{"compound": "TiC", "space_group": "Fm-3m", "system": "H trapped at a vacancy of Ti", "method": "r2SCAN+rVV10 on rescaled r2SCAN geometries", "remark": "not checked against measurements; the lone vacancy reconstructs, with host C displaced off the lattice sites", "log10 of the vacancy concentration per host atom required to trap 50% of the H at 100 °C": -26.2, "log10 of the vacancy concentration per host atom required to trap 50% of the H at 400 °C": -14.5, "log10 of the vacancy concentration per host atom required to trap 50% of the H at 800 °C": -9.2}
{"compound": "titanium disilicide (TiSi₂)", "space_group": "Fddd", "system": "one H atom captured by the Si monovacancy", "method": "RPBE on rescaled r2SCAN geometries", "remark": "not checked against measurements", "log10 of the vacancy concentration per host atom required to trap 50% of the H at 100 °C": -10.3, "log10 of the vacancy concentration per host atom required to trap 50% of the H at 400 °C": -5.8, "log10 of the vacancy concentration per host atom required to trap 50% of the H at 800 °C": -3.7}
{"compound": "Ti₂AlC", "space_group": "P6₃/mmc", "system": "one H atom captured by the Ti monovacancy", "method": "PBEsol on rescaled r2SCAN geometries", "remark": "not checked against measurements; the lone vacancy reconstructs, with one Al atom moved from its own site to a site of Ti", "log10 of the vacancy concentration per host atom required to trap 50% of the H at 100 °C": -9.7, "log10 of the vacancy concentration per host atom required to trap 50% of the H at 400 °C": -5.3, "log10 of the vacancy concentration per host atom required to trap 50% of the H at 800 °C": -3.3}
{"compound": "RuTi", "space_group": "Pm3̄m", "system": "one H atom captured by the Ti monovacancy", "method": "PBEsol on rescaled r2SCAN geometries", "remark": "not checked against measurements; it has a very soft mode at the vacancy, so its vibrations are rough", "log10 of the vacancy concentration per host atom required to trap 50% of the H at 100 °C": -14.0, "log10 of the vacancy concentration per host atom required to trap 50% of the H at 400 °C": -8.0, "log10 of the vacancy concentration per host atom required to trap 50% of the H at 800 °C": -5.3}
{"compound": "hafnium mononitride (HfN)", "space_group": "Fm3̄m", "system": "one H atom captured by the Hf monovacancy", "method": "PBEsol on rescaled r2SCAN geometries", "remark": "not checked against measurements", "log10 of the vacancy concentration per host atom required to trap 50% of the H at 100 °C": -8.6, "log10 of the vacancy concentration per host atom required to trap 50% of the H at 400 °C": -5.2, "log10 of the vacancy concentration per host atom required to trap 50% of the H at 800 °C": -3.7}
{"compound": "TiAl", "space_group": "P4/mmm", "system": "H trapped at a vacancy of Al", "method": "RPBE on rescaled r2SCAN geometries", "remark": "not checked against measurements; run without spin, though r2SCAN would give the crystal moments", "log10 of the vacancy concentration per host atom required to trap 50% of the H at 100 °C": -9.1, "log10 of the vacancy concentration per host atom required to trap 50% of the H at 400 °C": -5.3, "log10 of the vacancy concentration per host atom required to trap 50% of the H at 800 °C": -3.5}
{"compound": "hafnium monocarbide (HfC)", "space_group": "Fm3̄m", "system": "one H atom captured by the Hf monovacancy", "method": "r2SCAN+rVV10 on rescaled r2SCAN geometries", "remark": "not checked against measurements; the lone vacancy reconstructs, with host C displaced off the lattice sites", "log10 of the vacancy concentration per host atom required to trap 50% of the H at 100 °C": -29.7, "log10 of the vacancy concentration per host atom required to trap 50% of the H at 400 °C": -16.4, "log10 of the vacancy concentration per host atom required to trap 50% of the H at 800 °C": -10.3}
{"compound": "Ru", "space_group": "P63/mmc", "system": "H trapped at a vacancy", "method": "PBEsol on rescaled r2SCAN geometries", "remark": "not checked against measurements", "log10 of the vacancy concentration per host atom required to trap 50% of the H at 100 °C": -7.2, "log10 of the vacancy concentration per host atom required to trap 50% of the H at 400 °C": -4.1, "log10 of the vacancy concentration per host atom required to trap 50% of the H at 800 °C": -2.7}
{"compound": "zirconium monocarbide (ZrC)", "space_group": "Fm3̄m", "system": "one H atom captured by the Zr monovacancy", "method": "r2SCAN", "remark": "not checked against measurements; the lone vacancy reconstructs, with host C displaced off the lattice sites", "log10 of the vacancy concentration per host atom required to trap 50% of the H at 100 °C": -25.4, "log10 of the vacancy concentration per host atom required to trap 50% of the H at 400 °C": -14.1, "log10 of the vacancy concentration per host atom required to trap 50% of the H at 800 °C": -9.0}
{"compound": "nickel monoaluminide (NiAl)", "space_group": "Pm3̄m", "system": "one H atom captured by the Ni monovacancy", "method": "PBEsol on rescaled r2SCAN geometries", "remark": "not checked against measurements", "log10 of the vacancy concentration per host atom required to trap 50% of the H at 100 °C": -5.1, "log10 of the vacancy concentration per host atom required to trap 50% of the H at 400 °C": -3.0, "log10 of the vacancy concentration per host atom required to trap 50% of the H at 800 °C": -2.1}
{"compound": "Ti₂AlN", "space_group": "P6₃/mmc", "system": "one H atom captured by the N monovacancy", "method": "r2SCAN+rVV10 on rescaled r2SCAN geometries", "remark": "not checked against measurements", "log10 of the vacancy concentration per host atom required to trap 50% of the H at 100 °C": -13.5, "log10 of the vacancy concentration per host atom required to trap 50% of the H at 400 °C": -7.5, "log10 of the vacancy concentration per host atom required to trap 50% of the H at 800 °C": -4.8}
{"compound": "IrSi", "space_group": "Pnma", "system": "H trapped at a vacancy of Ir", "method": "PBEsol on rescaled r2SCAN geometries", "remark": "not checked against measurements", "log10 of the vacancy concentration per host atom required to trap 50% of the H at 100 °C": -6.8, "log10 of the vacancy concentration per host atom required to trap 50% of the H at 400 °C": -3.7, "log10 of the vacancy concentration per host atom required to trap 50% of the H at 800 °C": -2.2}
{"compound": "dinickel silicide (Ni₂Si)", "space_group": "Pnma", "system": "one H atom captured by the Si monovacancy", "method": "r2SCAN+rVV10 on rescaled r2SCAN geometries", "remark": "not checked against measurements", "log10 of the vacancy concentration per host atom required to trap 50% of the H at 100 °C": -16.3, "log10 of the vacancy concentration per host atom required to trap 50% of the H at 400 °C": -9.2, "log10 of the vacancy concentration per host atom required to trap 50% of the H at 800 °C": -5.9}
{"compound": "MoP", "space_group": "P-6m2", "system": "H trapped at a vacancy of Mo", "method": "PBEsol on rescaled r2SCAN geometries", "remark": "not checked against measurements", "log10 of the vacancy concentration per host atom required to trap 50% of the H at 100 °C": -7.8, "log10 of the vacancy concentration per host atom required to trap 50% of the H at 400 °C": -4.6, "log10 of the vacancy concentration per host atom required to trap 50% of the H at 800 °C": -3.2}
{"compound": "nickel (Ni)", "space_group": "Fm3̄m", "system": "vacancy-trapped hydrogen, ferromagnetic", "method": "r2SCAN on rescaled RPBE geometries", "remark": "not checked against measurements; this functional tends to overestimate metals' moments", "log10 of the vacancy concentration per host atom required to trap 50% of the H at 100 °C": -5.3, "log10 of the vacancy concentration per host atom required to trap 50% of the H at 400 °C": -3.4, "log10 of the vacancy concentration per host atom required to trap 50% of the H at 800 °C": -2.4}
{"compound": "V2N", "space_group": "P-31m", "system": "H trapped at a vacancy of V", "method": "RPBE on rescaled r2SCAN geometries", "remark": "not checked against measurements", "log10 of the vacancy concentration per host atom required to trap 50% of the H at 100 °C": -3.3, "log10 of the vacancy concentration per host atom required to trap 50% of the H at 400 °C": -2.2, "log10 of the vacancy concentration per host atom required to trap 50% of the H at 800 °C": -1.7}
{"compound": "V2AlC", "space_group": "P63/mmc", "system": "H trapped at a vacancy of V", "method": "PBEsol on rescaled r2SCAN geometries", "remark": "not checked against measurements", "log10 of the vacancy concentration per host atom required to trap 50% of the H at 100 °C": -10.6, "log10 of the vacancy concentration per host atom required to trap 50% of the H at 400 °C": -6.1, "log10 of the vacancy concentration per host atom required to trap 50% of the H at 800 °C": -4.0}
{"compound": "trimolybdenum silicide (Mo₃Si)", "space_group": "Pm3̄n", "system": "one H atom captured by the Mo monovacancy", "method": "RPBE on rescaled r2SCAN geometries", "remark": "not checked against measurements", "log10 of the vacancy concentration per host atom required to trap 50% of the H at 100 °C": -14.6, "log10 of the vacancy concentration per host atom required to trap 50% of the H at 400 °C": -8.2, "log10 of the vacancy concentration per host atom required to trap 50% of the H at 800 °C": -5.2}
{"compound": "molybdenum hemicarbide (Mo₂C)", "space_group": "Pbcn", "system": "one H atom captured by the Mo monovacancy", "method": "PBEsol on rescaled r2SCAN geometries", "remark": "not checked against measurements", "log10 of the vacancy concentration per host atom required to trap 50% of the H at 100 °C": -3.7, "log10 of the vacancy concentration per host atom required to trap 50% of the H at 400 °C": -2.2, "log10 of the vacancy concentration per host atom required to trap 50% of the H at 800 °C": -1.5}
{"compound": "ruthenium oxide (RuO₂)", "space_group": "P4₂/mnm", "system": "one H atom captured by the Ru monovacancy", "method": "r2SCAN+rVV10 on rescaled r2SCAN geometries", "remark": "not checked against measurements; run without spin, though r2SCAN would give the crystal moments; it has a very soft mode at the vacancy, so its vibrations are rough", "log10 of the vacancy concentration per host atom required to trap 50% of the H at 100 °C": -19.7, "log10 of the vacancy concentration per host atom required to trap 50% of the H at 400 °C": -11.3, "log10 of the vacancy concentration per host atom required to trap 50% of the H at 800 °C": -7.5}
{"compound": "ruthenium monosilicide (RuSi)", "space_group": "Pm3̄m", "system": "one H atom captured by the Si monovacancy", "method": "r2SCAN+rVV10 on rescaled r2SCAN geometries", "remark": "not checked against measurements", "log10 of the vacancy concentration per host atom required to trap 50% of the H at 100 °C": -18.4, "log10 of the vacancy concentration per host atom required to trap 50% of the H at 400 °C": -10.4, "log10 of the vacancy concentration per host atom required to trap 50% of the H at 800 °C": -6.8}
{"compound": "scandium trialuminide (Al₃Sc)", "space_group": "Pm3̄m", "system": "one H atom captured by the Sc monovacancy", "method": "r2SCAN+rVV10 on rescaled r2SCAN geometries", "remark": "not checked against measurements", "log10 of the vacancy concentration per host atom required to trap 50% of the H at 100 °C": -3.1, "log10 of the vacancy concentration per host atom required to trap 50% of the H at 400 °C": -2.0, "log10 of the vacancy concentration per host atom required to trap 50% of the H at 800 °C": -1.5}
{"compound": "molybdenum monocarbide (MoC)", "space_group": "P6̄m2", "system": "one H atom captured by the C monovacancy", "method": "r2SCAN+rVV10 on rescaled r2SCAN geometries", "remark": "not checked against measurements", "log10 of the vacancy concentration per host atom required to trap 50% of the H at 100 °C": -10.3, "log10 of the vacancy concentration per host atom required to trap 50% of the H at 400 °C": -6.0, "log10 of the vacancy concentration per host atom required to trap 50% of the H at 800 °C": -4.0}
{"compound": "OsAl", "space_group": "Pm3̄m", "system": "one H atom captured by the Os monovacancy", "method": "PBEsol on rescaled r2SCAN geometries", "remark": "not checked against measurements", "log10 of the vacancy concentration per host atom required to trap 50% of the H at 100 °C": -11.5, "log10 of the vacancy concentration per host atom required to trap 50% of the H at 400 °C": -6.5, "log10 of the vacancy concentration per host atom required to trap 50% of the H at 800 °C": -4.2}